| Compound | Space group | System | Method | Remark | Result |
|---|---|---|---|---|---|
| amorphous In-Zn oxide (In:Zn = 1:2) | - | Zn atom (bonded to 4 O at 1.87 to 2.13 Å), defect-free, quenched sample 6 | r2SCAN with semicore states | such values missed their lab check; a learned potential made the glass | ⁶⁷Zn quadrupole coupling C_Q (eQV_zz/h) -26.9 MHz |
| In-doped α-Ga2O3 (R-3c) with 6.25% of the Ga sites substituted (2.6×10²¹ cm⁻³) | - | periodic array of neutral dopants, at the undoped r2SCAN lattice, no spin-orbit coupling | TASK on r2SCAN geometries | not checked against measurements | doped-to-undoped conduction band velocity ratio at the filling level for one electron per dopant, corrected for supercell band folding 1; unfolded CB spectral weight at EF assuming 1 e⁻ per dopant 98 %; In-projected weight of the conduction band at the EF expected for one electron per dopant 5.0 %; replaced-atom character of the undoped conduction band at the energy corresponding to a filling of one electron per dopant 3.3 % |
| the reaction HfI4* + H* → HfI3* + HI* on Si-terminated HfSi(210) (axes b < c < a) | - | - | RPBE//rev-vdW-DF2 | this method puts whole depositions too far uphill | ΔE_rxn (species adsorbed separately) 1.09 eV |
| amorphous In-Ga-Zn oxide (In:Ga:Zn = 4:2:3) | - | In atom (neighbours O at 2.13, 2.17, 2.17, 2.18 and 2.26 Å; H at 2.13 Å; nearest metal In at 2.92 Å; 2.03 Å from the defect) at an O vacancy holding one H (charge 0; as H on metal; the missing O was bonded to 3 In; nearest metals In at 2.0 Å, In at 2.0 Å, In at 2.3 Å, Zn at 2.8 Å and Zn at 3.0 Å) | r2SCAN | a learned potential made the glass; it may ionize in a larger cell; this form is never the stable one in HSE06 | s-orbital spin population in the atom's PAW sphere 0.004 electrons; spin-up minus spin-down p occupancy of the atom's PAW sphere 0.005 electrons; on-site d spin population (PAW sphere) 0.004 electrons |
| O2 adsorbed on the clean α-Al2O3(1-102) surface | - | coverage 0.82 per nm², intact | RPBE-D3//r2SCAN+rVV10 | not checked against measurements | E_slab+ads − E_slab − E_ads,free -0.15 eV |
| atomic O adsorbed on Rh(111) precovered with 9.9 F per nm² | - | 1.01 nm² cell | r2SCAN+rVV10//rev-vdW-DF2 | the same calculation in rev-vdW-DF2 missed its lab check on clean surfaces; the slab's lower magnetic state isn't used | E_f (vs. H2O(g), H2(g)) 0.71 eV; shift in adsorption energy vs. the clean surface (positive if weaker) 0.54 eV |
| amorphous Ga-Zn oxide (Ga:Zn = 5:1) | - | O atom (bonded to 3 Ga; 3.79 Å from the defect) at interstitial H (charge +1; as a hydroxyl; nearest metals Ga at 2.4 Å, Ga at 2.4 Å, Ga at 2.4 Å, Ga at 2.5 Å and Ga at 2.9 Å) | LAK on r2SCAN geometries | such values missed their lab check; a learned potential made the glass | electric quadrupole coupling constant C_Q of the O-17 nucleus 4.71 MHz |
| monoclinic HfO2 | P2_1/c | Cu_i-Zr_Hf associate, charge +2, spin 1/2, about C1 symmetry, nucleus: Hf with 7 O at 2.04 to 2.23 Å and 1 Cu at 2.55 Å, 2.55 Å from the atom with the most spin, the lower in isotropic coupling's size of 2 such | PBEsol on HSE06 geometries | hardly checked against measurements for such a metal; the isotropic part lacks core polarization | isotropic hyperfine coupling constant of ¹⁷⁷Hf -5.36 MHz; ¹⁷⁷Hf anisotropic hyperfine parameter b (A∥ = a + 2b) -0.24 MHz |
| clean Ta(110) | - | surface Ta atom (bonded to 10 Ta, and to O and C of the adsorbate; 0.1 Å above the adsorbate-free surface's top heavy atom; one of 5 alike) beside the adsorbed product of the step Mo(CO)6 → Mo(CO)5* + CO*, coverage 0.81 per nm² | RPBE ΔSCF on r2SCAN+rVV10 geometries | its lab check passed, but had no case like this; the product may have lower forms | Ta 4f7/2 BE (vs. EF, one-point calibration to experiment) 22.25 eV; Ta 4f7/2 chemical shift referenced to the substrate's own Ta 4f7/2 line 0.68 eV |
| short-circuited Ni(111)/wurtzite ZnO(0001)/Ni(111) capacitor | - | 8 cation planes thick, fcc Ni strained to fit the film, abrupt single-domain model | LDA on r2SCAN+rVV10 geometries | the same calculation in HSE06 missed its lab check; a band edge is near the Fermi level in r2SCAN+rVV10, so carriers may spill into the film | electron barrier height for polarization directed away from the interface -0.59 eV; electron barrier height for polarization directed toward the interface 0.06 eV; hole Schottky barrier height with polarization pointing away from the interface 1.34 eV; hole injection barrier at the electrode to which the polarization points 0.69 eV |
| hybrid organosilica glass (SiCOH) with CH2 substituted for one in four bridging oxygens (simulation cell Si32C16O48H32) | - | reaction Si-C + CH3OH → Si-OCH3 + H-C of one molecule with one Si-C bond, at one 1.85 Å bond picked as typical, with the attacked Si bonded to 2 O and 2 C, and the leaving C to 2 H and 2 Si at angles of 109°, 109° and 110° to the bond | r2SCAN+rVV10 | this method missed its lab check on reaction energies; the glass is a bond-switching model | energy of the product minus that of the free molecule plus the empty glass 0.05 eV |
| monoclinic ordered Sc0.125Al0.875N | Cm | vanadium-for-Al substitution, an ordered alloy, on the 2a site with 4 N neighbours at a mean 1.91 Å | r2SCAN with HSE06 band edges | such peaks were too low in GaN; this method missed its lab check on levels | luminescence peak if a centre of charge 0 captures a hole radiatively 2.03 eV |